{"compound": "Ca3Au2Cd3", "space_group": "P-62m", "method": "r²SCAN", "calculated density [g cm⁻³]": 7.02, "formation energy ΔEcp relative to the most competing phases [meV atom⁻¹]": 33, "cohesive energy [eV per atom]": 2.61, "N(EF) [per eV per atom]": 0.57}
{"compound": "Zr₆P₂O", "space_group": "C2/m", "system": "point defect Cᵢ", "method": "DFT-LDA", "E_bind (single C interstitial) [eV]": 2.16, "V(host + one C atom) − V(host) [Å3]": 4.2, "M_tot(host cell + one C atom) − M_tot(host cell) [μB]": 0.00}
{"compound": "chalcopyrite ZnSnP₂", "system": "neutral point defect V_{Zn}, zinc chemical potential at its upper limit", "method": "r²SCAN+rVV10", "ΔEf [eV]": 3.19}
{"compound": "MgHf₃N₄", "space_group": "C2/m", "method": "r²SCAN", "formation energy [eV per atom]": -1.79}
{"compound": "La3BiTe2", "space_group": "Cmmm", "method": "r²SCAN", "calculated density [g cm⁻³]": 6.94, "formation energy ΔEcp relative to the most competing phases [meV atom⁻¹]": -1, "cohesive energy [eV per atom]": 4.78, "N(EF) [per eV per atom]": 0.53}
{"compound": "Cd₂SnSiN₄", "space_group": "Pmn2₁", "method": "r²SCAN", "net magnetization [μB per atom]": 0.00}
{"compound": "(102) AgCu₂AsTe₄ surface", "space_group": "I-42m", "method": "the study of adsorption in HSE06+D4 (starting from r²SCAN's structures)", "ΔE_O* (HSE06+D4) [eV]": 1.43, "ΔE_S* (HSE06+D4) [eV]": -0.26, "oxygen adsorption energy minus sulfur adsorption energy using HSE06 with the D4 dispersion correction [eV]": 1.689}
{"compound": "ZrNb7", "space_group": "R-3m", "method": "r²SCAN", "net magnetization [μB per atom]": 0.00}
{"compound": "Hf3Ni4Ge2Si2", "space_group": "Immm", "method": "r²SCAN", "calculated density [g cm⁻³]": 10.31, "formation energy ΔEcp relative to the most competing phases [meV atom⁻¹]": -16, "cohesive energy [eV per atom]": 5.79, "N(EF) [per eV per atom]": 0.22}
{"compound": "Ti₃GeO₈", "space_group": "C222", "method": "r²SCAN (on a learned potential's structures, which DFT didn't relax again where its forces were small, with any size correction from that potential's own relaxations)", "interstitial Cu migration barrier along the lowest-energy path [eV]": 0.851}
{"compound": "TiCrAs₂", "space_group": "P-3m1", "method": "r²SCAN", "formation energy [eV per atom]": -0.73}
{"compound": "RbCuF₅", "space_group": "P4/mmm", "method": "r²SCAN", "formation energy [eV per atom]": -1.88}